Ba4CoCuO6 (C2/m, no. 12) by GGA-PBEsol => density of electronic states g(E) within roughly 0.4 eV on either side of the Fermi level 0.359 states/eV per atom, spin polarization near EF -81.00 %, arithmetic mean of the Voigt and Reuss shear moduli 34.13 GPa, Hill Young's modulus EH 90.13 GPa, ω_max(Γ) of the simulation cell 628.3 cm^-1, largest single-site spin moment (m_max) 1.498 μB
NiCu4In (P6/mmm) by r²SCAN => density of electronic states g(E) within roughly 0.4 eV on either side of the Fermi level 0.422 states/eV per atom, ω_max(Γ) of the simulation cell 248.3 cm^-1
Ti8ZnCd (Cmmm) by HSE => density of electronic states g(E) within roughly 0.4 eV on either side of the Fermi level 0.792 states/eV per atom, ω_max(Γ) of the simulation cell 285.6 cm^-1
ZrW3Se7Te (P3m1) by HSE06+D3(BJ) => density of electronic states g(E) within roughly 0.4 eV on either side of the Fermi level 0.121 states/eV per atom
Pt4W (I4/m, no. 87) by r²SCAN => density of electronic states g(E) within roughly 0.4 eV on either side of the Fermi level 0.778 states/eV per atom, ω_max(Γ) of the simulation cell 177.5 cm^-1
InSc8ZnZr2 (I4/mmm, no. 139) by r²SCAN => density of electronic states g(E) within roughly 0.4 eV on either side of the Fermi level 1.237 states/eV per atom
Ga2Hf2VZn2Zr (C222, no. 21) by WC => density of electronic states g(E) within roughly 0.4 eV on either side of the Fermi level 0.699 states/eV per atom
PtSe8SnZr2 (P3m1, no. 156), under biaxial strain of +3% in the (0001) plane by DFT-LDA => density of electronic states g(E) within roughly 0.4 eV on either side of the Fermi level 0.168 states/eV per atom
AlBa3Ga2La3Si3 (C2, no. 5) by HSEsol => density of electronic states g(E) within roughly 0.4 eV on either side of the Fermi level 0.450 states/eV per atom
B6Mo2Ta3W (C2, no. 5) by r²SCAN => density of electronic states g(E) within roughly 0.4 eV on either side of the Fermi level 0.330 states/eV per atom, ω_max(Γ) of the simulation cell 689.5 cm^-1, mixing enthalpy with respect to Amm2 TaMoB2 and Amm2 TaWB2 -1.511 meV per atom
IrTi (Cmmm, no. 65) by HSE => density of electronic states g(E) within roughly 0.4 eV on either side of the Fermi level 0.367 states/eV per atom
AgIn5La (P4/mmm, no. 123) by TM => density of electronic states g(E) within roughly 0.4 eV on either side of the Fermi level 0.429 states/eV per atom
Co10NbTi (C2/m, no. 12) by SOGGA11 => density of electronic states g(E) within roughly 0.4 eV on either side of the Fermi level 1.260 states/eV per atom, spin polarization near EF -31.55 %, largest single-site spin moment (m_max) 1.266 μB
PdScSi (P-6m2, no. 187) by HSE => density of electronic states g(E) within roughly 0.4 eV on either side of the Fermi level 0.288 states/eV per atom, arithmetic mean of the Voigt and Reuss shear moduli 64.57 GPa, Hill Young's modulus EH 166.4 GPa, stiffness matrix element C11 265.1 GPa, stiffness matrix element C12 113.9 GPa, stiffness matrix element C13 78.45 GPa
GeMg4Mn4Si3 (I4mm, no. 107), +0.5% uniaxial deformation along [110] by HSE (remark: not the ground state) => density of electronic states g(E) within roughly 0.4 eV on either side of the Fermi level 0.282 states/eV per atom, spin polarization near EF -17.41 %, largest single-site spin moment (m_max) 4.166 μB
TaMo3 (Immm) by r²SCAN => density of electronic states g(E) within roughly 0.4 eV on either side of the Fermi level 0.485 states/eV per atom, ω_max(Γ) of the simulation cell 260.8 cm^-1
Lu8Si5C (I-4), on the lattice of Sc8Si5C by optB88-vdW => density of electronic states g(E) within roughly 0.4 eV on either side of the Fermi level 0.382 states/eV per atom
RuRh3Sn8 (P422) by r²SCAN => density of electronic states g(E) within roughly 0.4 eV on either side of the Fermi level 0.381 states/eV per atom, ω_max(Γ) of the simulation cell 238.7 cm^-1
Co6LuTi4Zr (I4/mmm, no. 139) by DFT-LDA => density of electronic states g(E) within roughly 0.4 eV on either side of the Fermi level 1.198 states/eV per atom, largest single-site spin moment (m_max) 0.000 μB
AgCl12Ta2 (P-1, no. 2) by r²SCAN+D3(BJ)-ATM (remark: doubtful: the average over energy may be far from the value at the Fermi level itself, and can even change the other way) => density of electronic states g(E) within roughly 0.4 eV on either side of the Fermi level 0.203 states/eV per atom
Al3AsN2 (P63mc, no. 186) by PBEsol+D3(BJ) => density of electronic states g(E) within roughly 0.4 eV on either side of the Fermi level 0.134 states/eV per atom
AlCo2Cu (Fmmm, no. 69) by PBEsol+SOC => density of electronic states g(E) within roughly 0.4 eV on either side of the Fermi level 1.290 states/eV per atom, largest single-site spin moment (m_max) 1.064 μB, maximum on-site orbital magnetic moment (absolute value) 0.084 μB
COTi2 (P-3m1, no. 164), using the Ti2CN cell parameters by GGA-PBEsol => density of electronic states g(E) within roughly 0.4 eV on either side of the Fermi level 0.467 states/eV per atom
Ag2Ca4IrN2Rh (I4/mmm, no. 139) by r²SCAN => density of electronic states g(E) within roughly 0.4 eV on either side of the Fermi level 0.372 states/eV per atom, ω_max(Γ) of the simulation cell 857.4 cm^-1, mixing enthalpy with respect to P4/mmm Ca2RhAgN and P4/mmm Ca2IrAgN -2.368 meV per atom
Pd2PtS5Te (Cm, no. 8) by r²SCAN+D3(BJ) => density of electronic states g(E) within roughly 0.4 eV on either side of the Fermi level 0.242 states/eV per atom, ω_max(Γ) of the simulation cell 350.6 cm^-1, mixing enthalpy with respect to Cm Pt3TeS5 and Cm Pd3TeS5 -11.88 meV per atom
AuGe2MgSr (I-4m2, no. 119) by r²SCAN => density of electronic states g(E) within roughly 0.4 eV on either side of the Fermi level 0.225 states/eV per atom, ω_max(Γ) of the simulation cell 268.4 cm^-1
InO4Os (P21/c, no. 14) by rev-vdW-DF2 => density of electronic states g(E) within roughly 0.4 eV on either side of the Fermi level 0.586 states/eV per atom, spin polarization near EF -3.77 %, largest single-site spin moment (m_max) 0.309 μB
AlLu2O6Sn3 (C2/m, no. 12) by HISS => density of electronic states g(E) within roughly 0.4 eV on either side of the Fermi level 0.101 states/eV per atom
SSeTe2Ti2 (P3m1, no. 156) by r²SCAN => density of electronic states g(E) within roughly 0.4 eV on either side of the Fermi level 0.466 states/eV per atom
AlHf2Rh6Sc3 (Immm, no. 71) by r²SCAN+SOC => density of electronic states g(E) within roughly 0.4 eV on either side of the Fermi level 0.552 states/eV per atom
ZrGe3S2Se6 (Pm) by rVV10 => density of electronic states g(E) within roughly 0.4 eV on either side of the Fermi level 0.365 states/eV per atom, arithmetic mean of the Voigt and Reuss shear moduli 11.58 GPa, Hill Young's modulus EH 30.65 GPa, Poisson's ratio (Voigt–Reuss–Hill average) 0.323
AsIn2P (C2/m, no. 12) by GAM => density of electronic states g(E) within roughly 0.4 eV on either side of the Fermi level 0.507 states/eV per atom